Crystal & Method & Result \\
\hline
Rh/Ir(111) at 50 °C with an interlayer of Ru and +2% strain on the slab & RPBE & d-band center -1.70 eV; minimum exchange energy with the second layer 0.46 eV; adsorption energy per adsorbed CO -1.56 eV \\
Pd/Rh/Pt(111) (ε = +2%) & VASP (RPBE) & d-band center -1.75 eV; minimum exchange energy with the second layer 0.29 eV; OH scaling-relation residual -0.11 eV; overpotential for ORR 0.997 V \\
Au$_{3}$Ni/Re/Os(0001) slab strained by −2% and held at 190 °C & RPBE & d-band center -3.92 eV; minimum exchange energy with the second layer 0.74 eV; adsorption energy per adsorbed CO -0.884 eV \\
Pt/Pd/Ru(0001) at −1.2% strain & VASP (RPBE) & d-band center -2.16 eV; minimum exchange energy with the second layer -0.03 eV; OH scaling-relation residual 0.34 eV; overpotential for ORR 0.435 V; hydrogen evolution overpotential 0.00 V \\
Pt/Rh/Ru(0001) (ε = −1.3%) & RPBE & d-band center -2.51 eV; minimum exchange energy with the second layer 0.58 eV; OH scaling-relation residual 0.25 eV \\
Cu on Rh on Pt(111) & VASP (RPBE) & d-band center -1.90 eV; minimum exchange energy with the second layer -0.01 eV; OH scaling-relation residual -0.45 eV; overpotential for ORR 1.67 V \\
Ir(111) with a surface layer of Pt$_{3}$Ga (T = 150 °C, strain = −2%) & VASP (RPBE) & d-band center -2.43 eV; minimum exchange energy with the second layer 0.53 eV; adsorption energy per adsorbed CO -1.09 eV; frequency of the M–CO stretching mode for atop-bound CO 493 cm-1 \\
Rh$_{3}$Au on Ir-covered Pd(111) & VASP (RPBE) & d-band center -1.65 eV; minimum exchange energy with the second layer 0.20 eV; OH scaling-relation residual -0.05 eV; overpotential for ORR 1.25 V \\
Pt/Ru(0001) at +2% strain & our DFT code (PBE) & d-band center -2.58 eV; minimum exchange energy with the second layer 0.78 eV; OH scaling-relation residual 0.00 eV; overpotential for ORR 0.745 V \\
Rh3Ag/Rh(111) at +2% strain, 150 °C & our DFT code (PBE) & d-band center -1.74 eV; minimum exchange energy with the second layer 0.76 eV; adsorption energy per adsorbed CO -2.07 eV; C–O stretching frequency of atop CO 2013 cm-1 \\
Au3Pt/Re/Os(0001), 200 °C & VASP (RPBE) & d-band center -3.77 eV; minimum exchange energy with the second layer 1.57 eV; adsorption energy per adsorbed CO -1.10 eV; frequency of the M–CO stretching mode for atop-bound CO 450 cm-1; θ_CO 0.052 ML \\
Rh3Ru/Ru/Pt(111) & VASP (RPBE) & d-band center -1.82 eV; minimum exchange energy with the second layer 0.18 eV; OH scaling-relation residual -0.18 eV; overpotential for ORR 1.57 V \\
Ir(111) with a surface layer of Ir$_{3}$Cu (T = 250 °C, strain = +1%) & our DFT code (PBE) & d-band center -2.07 eV; minimum exchange energy with the second layer -0.31 eV; adsorption energy per adsorbed CO -2.16 eV; frequency of the M–CO stretching mode for atop-bound CO 517 cm-1; C–O stretching frequency of atop CO 2035 cm-1 \\
Pt/Pd(111) at −1.3% strain & VASP (RPBE) & d-band center -1.94 eV; minimum exchange energy with the second layer 0.03 eV; OH scaling-relation residual 0.31 eV; overpotential for ORR 0.537 V \\
Pt$_{3}$In/Re/Pd(111) slab strained by +0.5% and held at 150 °C & RPBE & d-band center -2.73 eV; minimum exchange energy with the second layer 0.47 eV; adsorption energy per adsorbed CO -0.951 eV \\
+1.8% strained Ir(111) at 180 °C & RPBE & d-band center -2.04 eV; minimum exchange energy with the second layer 0.00 eV; adsorption energy per adsorbed CO -1.73 eV \\
Pd-covered Rh(111) & RPBE & d-band center -2.14 eV; minimum exchange energy with the second layer 0.57 eV; OH scaling-relation residual 0.09 eV \\
Pt$_{3}$Ga/Re/Ir(111) slab strained by +1.2% and held at 150 °C & VASP (RPBE) & d-band center -2.71 eV; minimum exchange energy with the second layer 1.09 eV; adsorption energy per adsorbed CO -1.04 eV; frequency of the M–CO stretching mode for atop-bound CO 442 cm-1; C–O stretching frequency of atop CO 2066 cm-1 \\
Ir(111) with a surface layer of Rh$_{3}$Au (T = 200 °C, strain = +2%) & our DFT code (PBE) & d-band center -1.82 eV; minimum exchange energy with the second layer 0.25 eV; C–O stretching frequency of atop CO 2027 cm-1; desorption temp. 537 K; θ_CO 0.50 ML \\
Pd(111)-supported Cu layer under an external strain of −2% & our DFT code (PBE) & d-band center -1.80 eV; minimum exchange energy with the second layer -0.43 eV; OH scaling-relation residual -0.32 eV; overpotential for ORR 1.64 V \\
Au on Rh on Pd(111) & RPBE & d-band center -3.50 eV; minimum exchange energy with the second layer 0.48 eV; OH scaling-relation residual 0.07 eV \\
Rh/Ru(0001) at −0.2% strain, 190 °C & VASP (RPBE) & d-band center -1.91 eV; minimum exchange energy with the second layer 0.35 eV; adsorption energy per adsorbed CO -1.37 eV; C–O stretching frequency of atop CO 2034 cm-1 \\
Pt(111) with a surface layer of Pt$_{3}$Sn (T = 110 °C, strain = −2%) & RPBE & d-band center -2.43 eV; minimum exchange energy with the second layer 0.45 eV \\
Pd/Ag(111) surface (T = 150 °C) & our DFT code (PBE) & d-band center -1.62 eV; minimum exchange energy with the second layer -0.39 eV; frequency of the M–CO stretching mode for atop-bound CO 426 cm-1; C–O stretching frequency of atop CO 2052 cm-1 \\
rhodium (111) facet subjected to a strain of −1% & VASP (RPBE) & d-band center -1.80 eV; minimum exchange energy with the second layer 0.00 eV; overpotential for ORR 1.15 V; hydrogen evolution overpotential 0.15 V \\
Ir3Zn/Os/Ir(111) at +2% strain, 210 °C & RPBE & d-band center -1.96 eV; minimum exchange energy with the second layer 0.60 eV; adsorption energy per adsorbed CO -1.83 eV \\
Ir$_{3}$Ag on Ir(111) & our DFT code (PBE) & d-band center -2.11 eV; minimum exchange energy with the second layer 0.83 eV; overpotential for ORR 1.25 V; hydrogen evolution overpotential 0.42 V \\
Ir(111)-supported Pd layer under an external strain of −1% & VASP (RPBE) & d-band center -2.06 eV; minimum exchange energy with the second layer 0.57 eV; OH scaling-relation residual 0.07 eV; overpotential for ORR 0.666 V; hydrogen evolution overpotential 0.01 V \\
Cu$_{3}$Rh on Rh(111) & VASP (RPBE) & d-band center -1.95 eV; minimum exchange energy with the second layer 0.25 eV; overpotential for ORR 1.36 V; hydrogen evolution overpotential 0.21 V \\
Rh(111) with a surface layer of Pd$_{3}$Pt (T = 50 °C, strain = −1.3%) & VASP (RPBE) & d-band center -2.06 eV; minimum exchange energy with the second layer 0.37 eV; frequency of the M–CO stretching mode for atop-bound CO 484 cm-1; desorption temp. 350 K; θ_CO 0.25 ML \\
Ni$_{3}$Au/Ni(111) (ε = −1.3%) & our DFT code (PBE) & d-band center -1.54 eV; minimum exchange energy with the second layer 1.46 eV; OH scaling-relation residual 0.23 eV; overpotential for ORR 1.12 V \\
Pd3Rh/Pt(111) at +2% strain, 50 °C & our DFT code (PBE) & d-band center -1.88 eV; minimum exchange energy with the second layer -0.34 eV; adsorption energy per adsorbed CO -2.20 eV; frequency of the M–CO stretching mode for atop-bound CO 517 cm-1; C–O stretching frequency of atop CO 2014 cm-1 \\